Q: What does r2SCAN give for NiPrP [P6₃/mmc, #194]?
A: The interband ε2 (0.5 eV) is 23, the interband ε2 (0.75 eV) is 21, the interband ε2 (1 eV) is 22, the interband ε2 (1.25 eV) is 22, the interband ε2 (1.5 eV) is 14 and the interband ε2 (2 eV) is 10.

Task: estimate the r2SCAN result for Ca2NiCoN2 [P42/mnm].
Answer: interband ε2 (0.5 eV) 24, interband ε2 (0.75 eV) 14, interband ε2 (1 eV) 9.1, interband ε2 (1.25 eV) 7.1, interband ε2 (1.5 eV) 8.3 and interband ε2 (2 eV) 11

Task: estimate the r2SCAN result for Ga₄ZnNi₃La₂ [P4̄m2, #115].
Answer: interband ε2 (0.5 eV) 78, interband ε2 (0.75 eV) 47, interband ε2 (1 eV) 29, interband ε2 (1.25 eV) 21, interband ε2 (1.5 eV) 23 and interband ε2 (2 eV) 14

Q: What does r2SCAN give for Ti₂BC [Cmcm, #63]?
A: The interband ε2 (0.5 eV) is 25, the interband ε2 (0.75 eV) is 17, the interband ε2 (1 eV) is 16, the interband ε2 (1.25 eV) is 17, the interband ε2 (1.5 eV) is 18 and the interband ε2 (2 eV) is 20.

Task: estimate the r2SCAN result for FeNb₃B₇ [Cmcm, #63].
Answer: interband ε2 (0.5 eV) 86, interband ε2 (0.75 eV) 76, interband ε2 (1 eV) 68, interband ε2 (1.25 eV) 49, interband ε2 (1.5 eV) 36 and interband ε2 (2 eV) 23

Task: estimate the r2SCAN result for RuCoTa [P6₃/mmc, #194].
Answer: interband ε2 (3 eV) 24 and interband ε2 (5 eV) 13

Q: What does r2SCAN give for MnNiAl2 [P4/mmm]?
A: The interband ε2 (3 eV) is 13 and the interband ε2 (5 eV) is 9.2.

Task: estimate the r2SCAN result for GaVTi₂ [P4/mmm, #123].
Answer: interband ε2 (3 eV) 20 and interband ε2 (5 eV) 8.5